DFT results

* Cs3AuBr2 (I4/mmm): PBEsol+D3 (remark: without LO-TO splitting) maximum zone-center phonon frequency (no LO-TO splitting) 89 cm^-1